Simulation summary

Crystal; Space group; Method; Result
Y2Cu2Ga; Cmmm; DFT (PBEsol); "D(E) averaged from about 0.2 eV below to about 0.2 eV above EF 0.708 states/eV per atom; Voigt–Reuss–Hill shear modulus 28.29 GPa; Young's modulus E in the Hill approximation 75.95 GPa; ν (Hill average) 0.343; speed of sound (longitudinal, polycrystalline) 4.277 km/s; polycrystalline shear wave velocity 2.093 km/s"
BiGa4Sb3; I4mm; vdW-DF-cx; D(E) averaged from about 0.2 eV below to about 0.2 eV above EF 0.350 states/eV per atom
CrIr3Ni3V; P-6m2; DFT (PBEsol); "D(E) averaged from about 0.2 eV below to about 0.2 eV above EF 0.964 states/eV per atom; spin polarisation of the electronic states near the Fermi level 17.96 %; Voigt–Reuss–Hill shear modulus 137.3 GPa; Young's modulus E in the Hill approximation 355.6 GPa; single-crystal elastic constant C11 500.1 GPa; single-crystal elastic constant C12 193.1 GPa"
A15 vanadium-gallium; Pm-3n; OFR2; D(E) averaged from about 0.2 eV below to about 0.2 eV above EF 1.756 states/eV per atom